Simulation summary

Task: estimate the r²SCAN result for Nb5Ga3 in I4/mcm.
Answer: current spin polarization (I_maj − I_min)/(I_maj + I_min) 0.0 %, ωp,min over all directions 1.92 eV, intraband plasma frequency maximised over crystal directions 3.74 eV, resistivity × mean free path (ρλ) 23.4 10⁻¹⁶ Ω m², ρλ figure of merit along the optimum axis 14.0 10⁻¹⁶ Ω m² and ρλ along the worst axis 35.3 10⁻¹⁶ Ω m²

Q: What does anisotropic Eliashberg theory in r2SCAN give for PtTl₂ in I4/mcm?
A: The Tc (anisotropic Eliashberg, r2SCAN) is 2.3 K.
In experiments on it, the superconducting temperature is 1.58 K (C16).

Q: What does HSE06 give for cesium hexachloroplumbate(IV) (Cs₂PbCl₆) in Fm3̄m?
A: The calculated energy gap is 2.42 eV.

Task: estimate the at 0 K, r2SCAN result for tin tungstate (SnWO₄) in Cc.
Answer: maximum rij^S 29.32 pm/V, maximum clamped electro-optic figure of merit n³r 536.4 pm/V and maximum clamped n³r/ε (ε along the applied field) 16.77 pm/V

Task: estimate the r2SCAN+D4 result for scandium oxyiodide (ScOI) in C2/m.
Answer: electron DOS mass 3.75 m₀, smallest splitting between the lowest and next conduction bands near the conduction band minimum 0.01 eV, lightest principal electron mass 0.93 m₀, heaviest principal electron mass 44.71 m₀, CB to CB+1 separation ΔE at the CBM k-point 0.03 eV and hole density-of-states effective mass 3.19 m₀

Q: What does r²SCAN give for NaAu(SO₄)₂ in P2₁/c?
A: The heat of formation is -1.29 eV atom⁻¹.

Task: estimate the r2SCAN+D4 result for HfSeS in P3m1 (temperature: 300).
Answer: highest principal lattice thermal conductivity (LTC) at 300 K from an r2SCAN phonon BTE calculation 14.45 W m⁻¹ K⁻¹, lattice thermal conductivity along the least conductive direction at 300 K (dispersion-corrected r2SCAN) 1.73 W m⁻¹ K⁻¹, lattice thermal conductivity anisotropy ratio κ_max/κ_min at 300 K (BTE, r2SCAN) 8.36, isotropic average of the lattice thermal conductivity tensor at 300 K without isotopic disorder (phonon Boltzmann equation, r2SCAN meta-GGA) 10.29 W m⁻¹ K⁻¹, average frequency-normalised phonon linewidth at 300 K (Boltzmann transport, r2SCAN) 3.2 % and thermal-conductivity-weighted median phonon mean free path at 300 K from r2SCAN BTE calculations 70.4 nm

Task: estimate the r²SCAN result for Y2O2S in P63/mmc (temperature: 300).
Answer: highest principal lattice thermal conductivity (LTC) at 300 K from an r2SCAN phonon BTE calculation 15.08 W m⁻¹ K⁻¹, isotropic average of the lattice thermal conductivity tensor at 300 K without isotopic disorder (phonon Boltzmann equation, r2SCAN meta-GGA) 13.02 W m⁻¹ K⁻¹, τ_4ph⁻¹/τ_tot⁻¹ for heat-carrying modes (r2SCAN-BTE, T = 300 K) 3 % and thermal-conductivity-weighted median phonon mean free path at 300 K from r2SCAN BTE calculations 35.3 nm